1. Ti₂VSi₃C₆ [P3m1], +1% uniaxial deformation along [112̄0]: DFT-LDA density of states within about 0.4 eV of the Fermi level 0.317 states/eV per atom